DFT results

Q: What does RPBE ΔSCF on r2SCAN+rVV10 geometries give for a surface Ru atom (bonded to 9 Ru, and to N of the adsorbate; 0.1 Å above the adsorbate-free surface's top heavy atom; one of 2 alike) beside the adsorbed product of the step NH2* → NH* + H* (earlier: NH2 is adsorbed alone) on bare Ru(0001) (coverage 0.99 per nm²) (remark: the product may have lower forms)?
A: The Ru 3d5/2 core-electron binding energy (CEBE) from EF on a scale anchored to one measured line is 279.90 eV and the ΔEB(Ru 3d5/2) relative to the substrate line is -0.09 eV.

Q: What does RPBE ΔSCF on r2SCAN+rVV10 geometries give for a surface Ru atom (bonded to 6 Al and 4 Ru, and to 2 Cl of the adsorbate; 0.2 Å above the adsorbate-free surface's top heavy atom) beside reacted WCl6 (split into Cl4W (on Al and Ru) and 2 × Cl (on Al and Ru)) on clean RuAl(110) slab (at a coverage of 1.00/nm²) (remark: its lab check passed, but had no case like this; its calibration, in a metal, may not carry over; other products may be lower)?
A: The Ru 3d5/2 core-electron binding energy (CEBE) from EF on a scale anchored to one measured line is 278.89 eV.